Computed values

Task: estimate the MACE-MPA-0 (machine-learned potential) result for Sr₂Ge₄Te₅S (space group C2/m, No. 12).
Answer: ΔH_f -0.60 eV per atom

Task: estimate the PET-OMAD-S+D3(BJ) (machine-learned potential) result for InSiTe₃ (space group R3̄, No. 148).
Answer: ΔH_f -0.17 eV per atom

Task: estimate the LAK result for Au₂InAlS₂Se₂ (space group C2, No. 5) (remark: doubtful: it includes the strain energy of another functional's geometry).
Answer: ΔH_f -0.64 eV per atom

Q: What does PBEsol give for KAlS2 (space group C2)?
A: The ΔH_f is -1.28 eV per atom.

Experimentally, Ga2Se3 (phase not stated) has a formation enthalpy of -406 kJ/mol (298 K, emf cell).
Q: What does r2SCAN+D3(BJ) give for Ga₂Se₃ (space group Cmc2₁, No. 36)?
A: The ΔH_f is -0.62 eV per atom.

Q: What does PBEsol give for Cs₃InP₂ (space group Ibam, No. 72)?
A: The ΔH_f is -0.40 eV per atom.

Task: estimate the r2SCAN result for KYSe₂ (space group R3m, No. 160).
Answer: ΔH_f -2.04 eV per atom

Q: What does optB88-vdW give for RbIF6 (space group R-3m)?
A: The ΔH_f is -2.11 eV per atom.

Q: What does HSE06 give for Ta₃Rh (space group Pm3̄n, No. 223)?
A: The ΔH_f is -0.44 eV per atom.

Task: estimate the MACE-MPA-0 (machine-learned potential) result for NaAgZnSnS₄ (space group I4̄, No. 82).
Answer: ΔH_f -0.59 eV per atom

Q: What does PBEsol give for Pb₄SiGe₃ (space group R3m, No. 160)?
A: The ΔH_f is 0.33 eV per atom.

Task: estimate the MS2 result for PtPd₂Cu (space group Cmmm, No. 65).
Answer: ΔH_f -0.10 eV per atom